DFT results

| Formula | Symmetry | System | Method | Remark | Result |
|---|---|---|---|---|---|
| clean (110) surface of NiAl | - | C atom (bonded to O and Mo; one of 4 alike) of intact adsorbed Mo(CO)6, θ = 1.08 nm⁻² | PBEsol ΔSCF on r²SCAN+rVV10 geometries | not checked against measurements; at best metastable, as a reacted form is lower | chemical shift ΔE_b of the C 1s photoelectron line after adding the work function of the surface without adsorbates, taking C attached to O and Mo in gas-phase Mo hexacarbonyl as zero -2.32 eV |
| bare Cu(111) | - | C atom (in C6H16NSi; bonded to H, N and 2 C; one of 2 alike) of reacted SiH3(NiPr2) (split into C6H16NSi (on Cu) and H (on Cu)), coverage 1.14 per nm² | RPBE ΔSCF on r²SCAN+rVV10 geometries | not checked against measurements; other products may be lower; the hole is probably overscreened in this small cell; a charge-transfer final state, so the main line may lie higher | core-level C 1s binding-energy shift (relative to C bonded to H, N and 2 C in gaseous SiH3(NiPr2), after adding the adsorbate-free surface's work function) -0.51 eV |
| Ru(0001) with one fcc-bound H atom per top-layer Ru atom | - | C atom (in CH4, which has no bond to the surface; bonded to 4 H) of reacted CH3 (turned into CH4 (with H from the slab, with no bond to the surface)), θ = 0.99 nm⁻² | r²SCAN ΔSCF on r²SCAN+rVV10 geometries | not checked against measurements; other products may be lower | carbon 1s core-electron binding energy shift (ΔCEBE) from C bonded to 4 H in gaseous CH₄, after addition of the work function of the surface without adsorbate -1.72 eV; C 1s BE shift due to initial-state effects, relative to C with bonds to 4 H in CH₄ vapor, with the adsorbate-free surface's WF added 0.19 eV; C 1s binding-energy shift due to final-state effects, relative to carbon bonded to 4 hydrogen atoms in gaseous CH₄, after adding the work function of the surface without adsorbates -1.91 eV |
| SiO₂/4H-SiC stack with (0001) and (000-1) interfaces | - | C atom (bonded to 1 C at 1.29 Å and 3 Si at 1.95 to 2.04 Å; bonded to the added C; 3.4 Å into the 4H-SiC from the interface at the C face (000-1) of 4H-SiC) at interstitial C (charge +2; 2.3 Å into the 4H-SiC from the interface at the C face (000-1) of 4H-SiC) in a stack | HSE06 ΔSCF | atoms' shifts narrowly missed their lab check; one small model of the interface | defect-induced shift in the C 1s binding energy of the same atom 2.97 eV |
| HfZrO4 | Pc | Al on Zr's site next to C on O's site, polar orthorhombic phase, Hf and Zr in alternate (001) planes, charge +3, on the O site with 2 Zr at 2.04 to 2.16 Å and 1 Hf at 2.13 Å, atom: C with 2 O at 1.29 to 1.31 Å and 1 Al at 1.96 Å, part of the defect | HSE06 ΔSCF on r²SCAN geometries | such values missed their lab check | C 1s core-level binding energy shift relative to substitutional C on the O site in charge state -2 9.04 eV |
| NH₂-terminated α-cristobalite SiO₂(101) (4.9 NH₂/nm²) | - | C atom (in C9H24HfN3; bonded to 3 H and C; one of 3 alike) of the adsorbed product of the step N-H* + Hf(NEtMe)4 → N-Hf(NEtMe)3* + HNEtMe, θ = 0.61 nm⁻² | HSE06 ΔSCF on r²SCAN+rVV10 geometries | not checked against measurements; one of several forms of this termination; the surface is metastable, as it has a lower form; the product may have lower forms | C 1s binding energy shift relative to C bonded to 3 H and one C in gas-phase Hf(NEtMe)4 -1.12 eV |
| hydroxylated (0001) surface of wurtzite ZnO with 5.6 bridging OH groups per nm² | - | C atom (in C2H5Zn; bonded to 2 H, C and Zn) of the adsorbed product of the step O-H* + ZnEt2 → O-ZnEt* + C2H6, θ = 0.92 nm⁻² | PBEsol ΔSCF on r²SCAN+rVV10 geometries | not checked against measurements; the slab has an unscreened polarization field; the product may have lower forms | core-level C 1s binding-energy shift (relative to C bonded to 2 H, C and Zn in gaseous ZnEt2) -2.32 eV |
| monoclinic HfO₂(001) after fluorination, with 7.6 F atoms/nm² in bridge sites | - | C atom (bonded to 3 H and O) of intact adsorbed MeOH, θ = 0.95 nm⁻² | HSE06 ΔSCF on r²SCAN+rVV10 geometries | not checked against measurements; one of several forms of this termination; the surface is metastable, as it has a lower form | C 1s XPS chemical shift from C bound to 3 H and one O in gaseous methanol 0.01 eV |